Calculations on SrPd3 (#221) with DFT-PBE yield a density of 8.82 g/cm³, a cohesive energy of 3.54 eV/atom and a states at Fermi level of 0.81 per eV per atom.
Calculations on BaThS3 (Pnma) with r2SCAN+rVV10 yield a density of 5.22 g/cm³, an energy above competing phases of 50 meV/atom and a cohesive energy of 5.94 eV/atom.